tetragonal HfTiN2 [I4_1/amd] by SOGGA -> volume 10.4 Å³ per atom
tetragonal TaFePtPd [I-4m2], (001) biaxial strain, ε = +2% by HSEsol -> density of states within about 0.2 eV of the Fermi level 0.415 states/eV per atom, spin polarisation near the Fermi level -20.82 %, largest spin moment on one atom 2.907 μB, energy relative to the unstrained cell 10.57 meV/atom, mean in-plane stress, positive in tension 5.374 GPa
tetragonal potassium bromide [P4_2/mnm] by DFT (PBEsol) -> calculated band gap 4.28 eV [observed: KBr (Fm-3m): band gap 7.4 eV]
tetragonal SnGeS4 [P-42c] by HSE06 hybrid DFT -> calculated smallest direct gap 2.338 eV
tetragonal ZrPtPdZn [I-4m2] by DFT (PBEsol) (remark: doubtful) -> resistivity at 300 K 47.5 μΩ cm
tetragonal W2Rh3Zn [P4/mmm] by PET-OMat-S (machine-learned potential) -> formation energy -0.27 eV per atom
trigonal BeCd2Hg3Te6 [P3m1] by HISS -> calculated smallest direct gap 1.004 eV
monoclinic BaZnIn [C2/m] by DFT (PBEsol) -> density of states within about 0.2 eV of the Fermi level 0.781 states/eV per atom, shear modulus (Hill average) 15.63 GPa, Young's modulus (Hill average) 40.18 GPa, Drude plasma energy (mean over directions) 3.543 eV, resistivity times mean free path, ρλ (mean over directions) 17.21 10⁻¹⁶ Ω m², Poisson's ratio (Hill average) 0.286
orthorhombic PbLaLiSeTe2 [Cmcm] by DSH+SOC -> calculated smallest direct gap 1.907 eV
trigonal AlAsSiS [P3m1] by PET-MAD-S 1.6+D3(BJ) (machine-learned potential) (remark: without LO-TO splitting) -> highest zone-center phonon frequency 495 cm⁻¹
tetragonal Nb5Mo3 [P4/mmm], pressurized to 1.5 GPa by mBEEF -> density of states within about 0.2 eV of the Fermi level 0.701 states/eV per atom
scrutinyite (lead dioxide), sheared by +3.6% between the [001] and [100] axes by r2SCAN meta-GGA -> mean distance to the nearest neighbour 2.137 Å, shortest distance from O to its first shell of neighbours 2.126 Å, longest distance from O to its first shell of neighbours 2.256 Å
orthorhombic Zr4Ta4SiGe3 [Amm2] by HSE06 hybrid DFT -> volume 18.4 Å³ per atom
tetragonal SrCuCl4 [I4/mcm] by HSE06 hybrid DFT (remark: not the ground state) -> lowest optical phonon at the zone centre (negative if imaginary) 53.51 cm⁻¹
orthorhombic TiRu2PtAl2 [Cmmm] by HSE06 hybrid DFT -> calculated band gap 0.00 eV
monoclinic PdSnS4 [C2/m] by HSE06+D3(BJ) -> calculated band gap 0.99 eV
trigonal Pb2CdI6 [P-31m] by HSE06+D3 -> calculated smallest direct gap 3.302 eV
orthorhombic Al2AsP [C222] by PET-OMat-S (machine-learned potential) -> lowest optical phonon at the zone centre (negative if imaginary) 97.66 cm⁻¹, mean lattice thermal conductivity at 300 K 35.23 W/(m K), mean lattice thermal conductivity at 300 K with a single isotope of each element 35.23 W/(m K)
monoclinic Ba4SrAu2S7O [Cm], (100) biaxial strain, ε = -1.5% by DFT (PBEsol) (remark: without LO-TO splitting) -> highest zone-center phonon frequency 463 cm⁻¹
orthorhombic CrMo2Os6Si3 [Immm], same cell size and shape as CrMo2Fe6Si3 by HSE06 hybrid DFT -> density of states within about 0.4 eV of the Fermi level 0.418 states/eV per atom, spin polarisation near the Fermi level 1.66 %, largest spin moment on one atom 2.116 μB
tetragonal Ti4HfC4 [I4/m] by HSE06 hybrid DFT -> formation energy -0.98 eV per atom
MgGeP2O8 [C2/m] by r²SCAN+D3(BJ) (remark: doubtful) -> hole mass (harmonic mean over directions) 1.827 m_e
Mn3Ge [I4/mmm], +0.5% biaxial strain in the (100) plane by EV93 (remark: not the ground state) -> net magnetic moment 1.24 μB per atom [observed: unstrained Mn3Ge (D0_22, I4/mmm): saturation moment per atom 0.23 μB (298 K, composition Mn3.4Ge)]
CdZn3S2Se2 [R3m], on the lattice of MgZn3S2Se2 by DFT (PBEsol) (remark: doubtful) -> static dielectric constant 9.9
hexagonal VPdGa [P-62m] by LAK -> net magnetic moment 0.64 μB per atom
rhombohedral Hf2GaN [R3m], pressurized to 10 GPa by HSE06 hybrid DFT -> density of states within about 0.2 eV of the Fermi level 0.284 states/eV per atom, mean Fermi velocity 6.080 10⁵ m/s
CaAuZn2Sn [I4mm] by SG4 -> density of states within about 0.2 eV of the Fermi level 0.427 states/eV per atom
Hf2WRu [P4/mmm] by DFT (PBEsol) -> elastic constant C13 138.5 GPa, elastic constant C33 311.9 GPa, elastic constant C44 94.18 GPa, Drude plasma energy (mean over directions) 6.725 eV, Drude plasma energy (in the basal plane) 6.949 eV, Drude plasma energy (along c) 6.253 eV
tetragonal TiNbMoAl5 [P4/mmm] by PET-OMat-S (machine-learned potential) -> elastic constant C44 75.47 GPa, Poisson's ratio (Hill average) 0.295
tetragonal YSbSe [I4/mmm] by optB88-vdW -> formation energy -1.36 eV per atom
tetragonal MgPtPd2 [P4/mmm] by DFT (PBEsol) -> formation energy -0.49 eV per atom
tetragonal Sr2AgMg [P4/mmm], same cell size and shape as Sr2AgZn by DFT (PBEsol) -> resistivity times mean free path, ρλ (along c) 11.96 10⁻¹⁶ Ω m²